Computed values

DFT (r2SCAN) gives the recoil ejection of F from the surface of HF-modified monoclinic HfO2(-111) (1.5 HF/nm², starting from the bare surface) (PKA: F with 1 F–Hf bond to the surface, depth from topmost atom: 0.07 Å, direction: outward normal, cell: 1.31 nm², temperature: 0 K) a length of its F-Hf bond to the surface (before the kick) of 1.96 Å, a Bader charge of the kicked F (before the kick) of -0.74 e and a mean Bader charge of the Hf bonded to it (before the kick) of 2.66 e.